Computed values

We ran r2SCAN+rVV10//rev-vdW-DF2 on the CCHCHC(C)CHC/Rh(211) adsorption system (remark: the same calculation in rev-vdW-DF2 missed its lab check; the slab's lower magnetic state isn't used) and found that its ΔE<sub>form</sub> (ref. CH<sub>4</sub>(g) and H<sub>2</sub>(g)) is 7.54 eV.
When the CH<sub>2</sub>CHCO/Co(0001) adsorption system is calculated with RPBE//rev-vdW-DF2 (remark: the same calculation in rev-vdW-DF2 missed its lab check), the formation energy relative to CH<sub>4</sub>(g), H<sub>2</sub>O(g) and H<sub>2</sub>(g) is 4.72 eV.
We ran optB88-vdW//rev-vdW-DF2 on the CH<sub>2</sub>CHCHCHO/Ru(0001) adsorption system (remark: the same calculation in rev-vdW-DF2 missed its lab check) and found that its formation energy relative to CH<sub>4</sub>(g), H<sub>2</sub>O(g) and H<sub>2</sub>(g) is 2.85 eV.
When CH<sub>3</sub>N(CH<sub>3</sub>)CH<sub>2</sub>CHN(CH)CH<sub>3</sub>* on Al/Co-terminated CoAl(110) is calculated with rev-vdW-DF2 (remark: this method missed its lab check), the formation energy relative to CH<sub>4</sub>(g), NH<sub>3</sub>(g) and H<sub>2</sub>(g) is 5.09 eV.
We ran HSE06 (relaxed in HSE06) on one added water molecule (whole or as two hydroxyls) in amorphous InGaZnO4 of low density (4.75 g/cm³) (at a site beside a void where it rests at charge 0 as two hydroxyls, with O bonded to Ga at 1.84 Å, In at 2.45 Å, and O bonded to Zn at 1.92 Å, In at 2.25 Å, Fermi level at the conduction band minimum, against water vapour) (remark: a learned potential made the glass; not checked against measurements, and a related check on crystals missed; without dispersion; one site in one model) and found that its formation energy in charge state 0 is -1.39 eV.
We ran HSE06 (relaxed in HSE06) on one F atom replacing one O atom in amorphous In-Ga-Zn oxide (In:Ga:Zn atomic ratio 3:2:1) (E<sub>F</sub> at CBM, vs. ½F<sub>2</sub> and ½O<sub>2</sub>, original O-site coordination: 1 Ga (2.00 Å) + 3 In (2.15, 2.17, 2.23 Å)) (remark: a learned potential made the glass; not checked against measurements; one site in one model; includes a lasting rearrangement of the glass) and found that its formation energy in charge state -1 is 0.22 eV.
When SiClI<sub>2</sub> on the Si-terminated (111) surface of CoSi<sub>2</sub> is calculated with RPBE//rev-vdW-DF2 (remark: the same calculation in rev-vdW-DF2 missed its lab check), the E<sub>f</sub> (vs. HCl(g), SiH<sub>4</sub>(g), HI(g), H<sub>2</sub>(g)) is -2.15 eV.
When a Ge vacancy near the interface of pseudomorphic Si0.75Ge0.25 on Si(001) (0.7 Å into the Si0.75Ge0.25 from interface 1, at a site bonded to 4 Si, Fermi level at the VBM of Si0.75Ge0.25, against Ge) is calculated with r²SCAN (remark: one site in one model; a nearby site is lower; a lower state of another sort isn't counted; not checked against measurements), the defect formation energy in charge state +2 is 4.21 eV, the defect formation energy in charge state +1 is 3.96 eV and the defect formation energy in charge state 0 is 3.74 eV.
When NH<sub>2</sub>* on Ni/Si-terminated NiSi(111) is calculated with RPBE//rev-vdW-DF2 (remark: the same calculation in rev-vdW-DF2 missed its lab check), the ΔE<sub>form</sub> (ref. NH<sub>3</sub>(g) and H<sub>2</sub>(g)) is -0.68 eV.
We ran rev-vdW-DF2 on CF<sub>3</sub>CCHC(CF<sub>2</sub>)O/θ-CuAl<sub>2</sub>(001) (Al-terminated) (remark: this method missed its lab check) and found that its E<sub>f</sub> (vs. H<sub>2</sub>O(g), CH<sub>4</sub>(g), HF(g), H<sub>2</sub>(g)) is 6.88 eV.
When cyclo[CCHCHCHCHCH] adsorbed on Mo/N-terminated β-Mo2N(001) is calculated with rev-vdW-DF2 (remark: this method missed its lab check), the ΔE<sub>form</sub> (ref. CH<sub>4</sub>(g) and H<sub>2</sub>(g)) is 4.75 eV.
We ran HISS on the molecular N<sub>2</sub> interstitial defect in amorphous InZnO (In/Zn = 1/1) (relative to gas-phase N<sub>2</sub> with the Fermi level at the bottom of the conduction band, in the configuration beside a void that for defect charge 0 is molecular N<sub>2</sub>, one nitrogen atom bonded to no metal and the other to zinc at 2.49 Å) (remark: a learned potential made the glass; not checked against measurements; without dispersion; one site in one model) and found that its formation energy in charge state 0 is 0.94 eV.
We ran rev-vdW-DF2 on atomic H coadsorbed with 5.4 preadsorbed C atoms per nm² on Mo(321) (periodic surface cell of 1.11 square nanometres) (remark: this method missed its lab check on clean surfaces; the surface itself rearranges; the layer rearranges into a lower form than its reference; the layer has a lower arrangement that the search missed) and found that its formation energy w.r.t. H<sub>2</sub> gas is -0.99 eV and its ΔΔE_ads vs. clean surface (positive = weaker binding) is -0.23 eV.
We ran DD-PBE0 on O-vacancy defect in a-In-Ga-Zn-O of metal composition In:Ga:Zn = 1:3:6 (atomic) (mean over sites, E<sub>F</sub> = E<sub>c</sub>, versus ½O<sub>2</sub>) (remark: a learned potential made the glass; not checked against measurements) and found that its formation energy in charge state +2 is 4.83 eV.
We ran r²SCAN on one F atom replacing one O atom in amorphous In-Ga-Zn oxide (In:Ga:Zn atomic ratio 10:1:1) (at an O site with original In–O bond lengths of 2.01, 2.12 and 2.14 Å, E<sub>F</sub> at the CBM, referenced to ½F<sub>2</sub> and ½O<sub>2</sub>) (remark: a learned potential made the glass; not checked against measurements; one site in one model) and found that its formation energy in charge state +1 is -1.64 eV.
We ran r²SCAN on interstitial H near the interface of SiO2 on Si(001) under 1.5% biaxial tension (5.5 Å into the amorphous SiO2 from interface 1, bonded to 1 O at charge +1, bonded to 1 Si at charge -1, Fermi level at the VBM of Si, against H2 molecules) (remark: one site in one model; not checked against measurements) and found that its defect formation energy in charge state +1 is 1.25 eV, its defect formation energy in charge state 0 is 2.37 eV and its defect formation energy in charge state -1 is 2.21 eV.
We ran rev-vdW-DF2 on Ni(cyclo[CCHCHCHCH]) adsorbed on Al/Ni-terminated NiAl(110) precovered with 1.8 Ni(Cp) per nm² (periodic surface cell of 1.64 square nanometres) (remark: this method missed its lab check on clean surfaces) and found that its formation energy, ΔE<sub>form</sub>, using solid Ni, CH<sub>4</sub> gas and H<sub>2</sub> gas as references is 6.30 eV.
When atomic Ir adsorbed on Ir(111) is calculated with RPBE//rev-vdW-DF2 (remark: the same calculation in rev-vdW-DF2 missed its lab check), the formation energy with respect to Ir(s) is 1.72 eV.
When interstitial O in amorphous In-Ga oxide (In:Ga = 3:1) (at a site where it rests at charge 0 as a peroxide ion, with O bonded to Ga at 2.07 Å, In at 2.25 Å, In at 2.61 Å, and O bonded to In at 2.05 Å, In at 2.19 Å, Fermi level at the conduction band minimum, against ½O2) is calculated with DD-PBE0 (remark: a learned potential made the glass; not checked against measurements, and a related check on crystals missed; a single hole may be bound too weakly; one site in one model), the formation energy in charge state -1 is 0.37 eV.
We ran r²SCAN on one F atom replacing one O atom in amorphous In-Ga-Zn oxide (In:Ga:Zn atomic ratio 4:1:1) (O site originally coordinated by two Ga (1.85, 1.87 Å) and one In (2.13 Å), Fermi level at the CBM, referenced to ½F<sub>2</sub> and ½O<sub>2</sub>) (remark: a learned potential made the glass; not checked against measurements; one site in one model) and found that its formation energy in charge state +1 is -1.06 eV.
When a peroxide O-O bond arising from self-trapping of holes (net charge +2) in amorphous In-Ga-Zn-O with [In]:[Ga]:[Zn] = 1:2:1 (on atoms within a few Å of an O site at the top of the valence band, originally bonded to Ga at 1.88 Å, Zn at 1.95 Å, Zn at 2.00 Å, Zn at 2.08 Å, Fermi level at the conduction band minimum, against the perfect film) is calculated with r²SCAN (remark: a learned potential made the glass; not checked against measurements, and a related check on crystals missed; one site in one model; the holes would rather be in the valence band), the formation energy in charge state +2 is 3.05 eV.
We ran RPBE//rev-vdW-DF2 on the CH<sub>2</sub>NH<sub>2</sub>–ScSi(010) adsorption system (scandium/silicon surface termination, Miller indices in the c < a < b setting) (remark: the same calculation in rev-vdW-DF2 missed its lab check) and found that its formation energy relative to CH<sub>4</sub>(g), NH<sub>3</sub>(g) and H<sub>2</sub>(g) is 0.99 eV.
When F_i defect in amorphous In-Ga oxide, cation ratio In:Ga = 1:2 (site occupied as fluoride at defect charge -1, F shared by two Ga cations 1.87 and 2.00 Å away, electron chemical potential at the CBM, ½F<sub>2</sub> reference state) is calculated with r²SCAN (remark: a learned potential made the glass; not checked against measurements; one site in one model), the formation energy in charge state -1 is -2.67 eV.
We ran r²SCAN on an interstitial O2 molecule in amorphous In-Zn oxide (In:Zn = 1:2) (at a site beside a void where it rests at charge 0 as a triplet O2 molecule, with O bonded to In at 2.52 Å, In at 2.55 Å, and O bonded to Zn at 2.49 Å, Fermi level at the conduction band minimum, against O2 gas) (remark: a learned potential made the glass; not checked against measurements, and a related check on crystals missed; without dispersion; one site in one model) and found that its formation energy in charge state 0 is 1.23 eV and its formation energy in charge state -1 is 0.75 eV.
When CNC(CH3)(O)NC on Ni(111) is calculated with RPBE//rev-vdW-DF2 (remark: the same calculation in rev-vdW-DF2 missed its lab check), the E<sub>f</sub> (vs. CH<sub>4</sub>(g), NH<sub>3</sub>(g), H<sub>2</sub>O(g), H<sub>2</sub>(g)) is 8.47 eV.
We ran r2SCAN+rVV10//rev-vdW-DF2 on Si-terminated IrSi(011) slab (axes b < a < c) carrying adsorbed SiF<sub>2</sub>CH<sub>3</sub> (remark: the same calculation in rev-vdW-DF2 missed its lab check; some starts fell apart, so it may be short-lived) and found that its E<sub>f</sub> (vs. CH<sub>4</sub>(g), SiH<sub>4</sub>(g), HF(g), H<sub>2</sub>(g)) is -4.03 eV.
We ran rev-vdW-DF2 on CH3CH2CH2C adsorbed on Si-terminated TiSi(210) (axes b < c < a) (remark: this method missed its lab check) and found that its ΔE<sub>form</sub> (ref. CH<sub>4</sub>(g) and H<sub>2</sub>(g)) is 2.74 eV.
We ran r²SCAN on one extra H2O molecule (intact or dissociated into two OH groups) in amorphous In-Ga-Zn-O (In:Ga:Zn = 4:2:3) (at a site beside a void where it rests at charge 0 as two hydroxyls, with O bonded to Zn at 2.02 Å, In at 2.18 Å, In at 2.43 Å, and O bonded to Zn at 2.01 Å, Zn at 2.07 Å, In at 2.42 Å, Fermi level at the conduction band minimum, against water vapour) (remark: a learned potential made the glass; not checked against measurements, and a related check on crystals missed; without dispersion; one site in one model) and found that its formation energy in charge state 0 is -0.88 eV.
When O_i defect in amorphous In-Zn oxide, cation ratio In:Zn = 1:3 (at a site where it rests at charge 0 as a peroxide ion, with O bonded to Zn at 2.07 Å, In at 2.28 Å, In at 2.41 Å, and O bonded to Zn at 2.05 Å, Zn at 2.10 Å, In at 2.22 Å, Fermi level at the conduction band minimum, against ½O2) is calculated with HSE06 (relaxed in HSE06) (remark: a learned potential made the glass; not checked against measurements, and a related check on crystals missed; one site in one model; includes a lasting rearrangement of the glass), the formation energy in charge state 0 is 0.80 eV.
We ran HSE on an O vacancy near the interface of HfO<sub>2</sub>/SiO<sub>2</sub> on the (001) surface of Si (0.1 Å into the amorphous HfO2 from interface 2, the first interface of SiO2 with HfO2, at a site bonded to 2 Hf + 1 Si, Fermi level at the VBM of Si, against O2 molecules) (remark: one site in one model; not converged with the cell's size; not checked against measurements) and found that its defect formation energy in charge state -1 is 7.01 eV.
When V_O near the SiO<sub>2</sub>/Si<sub>0.5</sub>Ge<sub>0.5</sub>(001) interface, Si<sub>0.5</sub>Ge<sub>0.5</sub> strained to Si (2-coordinate site (bonded to Si) in a-SiO<sub>2</sub>, 4.5 Å away from interface 2, electron chemical potential at the Si<sub>0.5</sub>Ge<sub>0.5</sub> VBM, O<sub>2</sub> molecules as reservoir) is calculated with HISS (remark: one site in one model; not converged with the cell's size; not checked against measurements), the defect formation energy in charge state +2 is 8.77 eV.
We ran HISS on F on O's site in amorphous In-Zn oxide (In:Zn = 1:5) (at an O site originally bonded to Zn at 1.94 Å, Zn at 1.94 Å, Zn at 1.96 Å, Zn at 1.96 Å, Fermi level at the conduction band minimum, against ½F2 and ½O2) (remark: a learned potential made the glass; not checked against measurements; one site in one model; includes a lasting rearrangement of the glass) and found that its formation energy in charge state +1 is -0.40 eV and its formation energy in charge state -1 is 0.35 eV.